Task: estimate the r2SCAN result for Zr$_2$TaCu$_2$C$_3$ (space group No. 139).
Answer: mass density 8.78 g/cm³, atomization energy per atom 6.83 eV atom⁻¹ and N(E$_F$) 0.289 per eV per atom

Task: estimate the r2SCAN result for HfNbNi$_2$ (space group No. 160).
Answer: mass density 11.03 g/cm³, E$_{hull}$ (compound itself excluded from the hull) 71 meV per atom, atomization energy per atom 5.83 eV atom⁻¹ and N(E$_F$) 0.83 per eV per atom

Q: What does r²SCAN+rVV10 give for WAsO$_4$ (space group No. 25)?
A: The mass density is 5.69 g/cm³, the E$_{hull}$ (compound itself excluded from the hull) is 160 meV per atom, the atomization energy per atom is 5.56 eV atom⁻¹ and the N(E$_F$) is 0.27 per eV per atom.

Q: What does r²SCAN+rVV10 give for Bi$_2$Sb$_2$TeSe$_5$ (space group No. 11)?
A: The mass density is 6.43 g/cm³, the E$_{hull}$ (compound itself excluded from the hull) is 29 meV per atom and the atomization energy per atom is 2.98 eV atom⁻¹.

Task: estimate the SCAN result for Cs$_4$SiTe$_4$ (space group No. 218).
Answer: mass density 4.04 g/cm³

Task: estimate the r2SCAN result for Ga$_3$AlO$_3$ (space group No. 12).
Answer: mass density 5.45 g/cm³, E$_{hull}$ (compound itself excluded from the hull) 70 meV per atom, atomization energy per atom 4.82 eV atom⁻¹ and N(E$_F$) 0.11 per eV per atom

Q: What does r2SCAN give for MgAu (space group I41/amd)?
A: The mass density is 10.58 g/cm³, the E$_{hull}$ (compound itself excluded from the hull) is 59 meV per atom, the atomization energy per atom is 3.12 eV atom⁻¹ and the N(E$_F$) is 0.19 per eV per atom.

Q: What does r2SCAN give for Ti$_4$GaB$_7$ (space group No. 63)?
A: The mass density is 4.91 g/cm³, the E$_{hull}$ (compound itself excluded from the hull) is 66 meV per atom, the atomization energy per atom is 6.38 eV atom⁻¹ and the N(E$_F$) is 0.16 per eV per atom.

Task: estimate the r2SCAN result for AlOsO4 (space group I41md).
Answer: mass density 7.87 g/cm³, E$_{hull}$ (compound itself excluded from the hull) -5 meV per atom and atomization energy per atom 5.86 eV atom⁻¹

Q: What does r2SCAN give for CaPdO$_2$ (space group No. 12)?
A: The mass density is 5.65 g/cm³ and the atomization energy per atom is 4.83 eV atom⁻¹.

In the lab, In2S3 (I41/amd) shows a density of 4.63 g/cm³ (β, 300 K) and a cohesive energy of 3.45 eV per atom (heats of formation).
Q: What does r2SCAN give for tetragonal indium sulfide?
A: The mass density is 4.50 g/cm³ and the atomization energy per atom is 3.50 eV atom⁻¹.

Task: estimate the r²SCAN+U result for MnFe$_2$IrO$_6$ (space group No. 24).
Answer: mass density 7.06 g/cm³ and E$_{hull}$ (compound itself excluded from the hull) 69 meV per atom